First-principles data

crystal  symmetry  theory  α_V/3 at 300 K (r2SCAN, full QHA) [10⁻⁶/K]  fraction of the positive thermal expansion cancelled by negative-Grüneisen phonons at 300 K (r2SCAN) [%]
Ba(OH)2·H2O  Cm, no. 8  r2SCAN+rVV10  34.4  2